First-principles data

Si2CS2 (I-4m2) by HSE06+D3 => calculated least direct gap 1.99 eV, density 2.80 g/cm³, energy above competing phases 96 meV/atom
Ga3P4H3 (Cmc21) by HSEsol => calculated least direct gap 2.39 eV, calculated band gap with spin-orbit coupling 2.38 eV, density 3.35 g/cm³, energy above competing phases 63 meV/atom
Mg3GeSe4 (P4/nmm) by hybrid DFT (HSE06) => calculated least direct gap 0.88 eV
CuGa2AsS2 (I-4m2) by hybrid DFT (HSE06) => calculated least direct gap 1.14 eV, calculated band gap with spin-orbit coupling 1.12 eV, density 4.67 g/cm³, energy above competing phases 40 meV/atom
Bi3Al5O12 (Ia-3d) by hybrid DFT (HSE06) => calculated least direct gap 4.59 eV
GeWO4 (C2/m) by hybrid DFT (HSE06) => calculated least direct gap 1.60 eV
Li3SnSb3Te6Se (R3) by hybrid DFT (HSE06) => calculated least direct gap 0.82 eV
V2S5 (Fdd2) by hybrid DFT (HSE06) => calculated least direct gap 2.03 eV
Ba7PbBe4Ti7O26 (Cm) by hybrid DFT (HSE06) => calculated least direct gap 3.68 eV, calculated band gap with spin-orbit coupling 3.48 eV
ScTi4Ni4CuGe5 (R3m) by hybrid DFT (HSE06) => calculated least direct gap 1.37 eV, density 6.55 g/cm³, energy above competing phases 42 meV/atom
NaN3 (C2/m) by hybrid DFT (HSE06) => calculated least direct gap 5.87 eV
InAlSb2 (I-42d) by hybrid DFT (HSE06) => calculated least direct gap 1.33 eV
CrGeAsO6 (P42nm) by r²SCAN+U => calculated least direct gap 2.42 eV
Be2SiTe4 (I-4) by hybrid DFT (HSE06) => calculated least direct gap 1.84 eV
SrNb2O4 (Pbcm) by hybrid DFT (HSE06) => calculated least direct gap 2.20 eV, calculated band gap with spin-orbit coupling 1.86 eV, density 6.05 g/cm³, energy above competing phases -49 meV/atom
HfTa2ON4 (Cmcm) by hybrid DFT (HSE06) => calculated least direct gap 3.23 eV, calculated band gap with spin-orbit coupling 2.73 eV